First-principles data

| Compound | Space group | Case | Theory | Result |
|---|---|---|---|---|
| CaIrGe3 | I4mm | - | rev-vdW-DF2 | density of states within about 0.2 eV of the Fermi level 0.340 states/eV per atom |
| Ni2CuAl | I4/mmm | - | rev-vdW-DF2 | density of states within about 0.2 eV of the Fermi level 0.322 states/eV per atom; mean Fermi velocity 6.873 10⁵ m/s |
| Ti4WCo3 | P4/mmm | - | HSEsol | density of states within about 0.2 eV of the Fermi level 0.575 states/eV per atom |
| Al2In2N2PAs | Pmm2 | -1% biaxial strain in the (100) plane | r2SCAN+D4 | density of states within about 0.2 eV of the Fermi level 0.160 states/eV per atom |
| Fe5Ga | Cmmm | (001)-plane biaxial strain: -0.8% | MS-PBEl | density of states within about 0.2 eV of the Fermi level 0.605 states/eV per atom; spin polarisation near the Fermi level -20.33 %; largest spin moment on one atom 2.571 μB |
| CoAl7 | P2/m | - | DFT (r2SCAN) | density of states within about 0.2 eV of the Fermi level 0.434 states/eV per atom |
| MgScRh4 | F-43m | on the lattice of MgLaRh4 | r2SCAN+rVV10 | density of states within about 0.2 eV of the Fermi level 0.796 states/eV per atom |
| InAl3N2As2 | P3m1 | - | rMS-RPBEl | density of states within about 0.2 eV of the Fermi level 0.095 states/eV per atom |
| NiAs-type SnCu | - | - | optB88-vdW | density of states within about 0.2 eV of the Fermi level 0.353 states/eV per atom; mean Fermi velocity 11.48 10⁵ m/s |
| ZrPt2Ni | P4/mmm | - | hybrid DFT (HSE06) | density of states within about 0.2 eV of the Fermi level 0.182 states/eV per atom; mean Fermi velocity 3.494 10⁵ m/s; shear modulus (Hill average) 110.4 GPa; Young's modulus (Hill average) 284.4 GPa; elastic constant C11 346.6 GPa; elastic constant C12 162.2 GPa |
| YTi3 | Cmcm | - | mBEEF | density of states within about 0.2 eV of the Fermi level 0.930 states/eV per atom |
| Lu2NiZn | Amm2 | - | WC | density of states within about 0.2 eV of the Fermi level 0.772 states/eV per atom; mean Fermi velocity 3.258 10⁵ m/s |
| Au3Ag2 | C2/m | at 8 GPa | hybrid DFT (HSE06) | density of states within about 0.2 eV of the Fermi level 0.209 states/eV per atom |
| BaSrPdGa | R3m | at 2 GPa | vdW-DF2 | density of states within about 0.2 eV of the Fermi level 1.074 states/eV per atom; mean Fermi velocity 2.967 10⁵ m/s |
| AgGeBi | P3m1 | - | DFT (LDA) | density of states within about 0.2 eV of the Fermi level 0.422 states/eV per atom; mean Fermi velocity 8.484 10⁵ m/s |
| CoAsTe | Pmn21 | on the lattice of IrAsTe | DFT (r2SCAN) | density of states within about 0.2 eV of the Fermi level 0.166 states/eV per atom |